fluorine incorporated in place of oxygen in the amorphous InGaZnO$_4$ network (at an O site originally bonded to Ga at 1.84 Å, Ga at 1.88 Å, Zn at 2.03 Å) was studied in HSE06 (relaxed in HSE06) (remark: a learned potential made the glass; not checked against measurements; one site in one model; includes a lasting rearrangement of the glass), where its Fermi level, counted upwards from the conduction band minimum, at which the ion takes two electrons and parts into a neutral O vacancy and a distant ion (charge +1) equals 0.37 eV.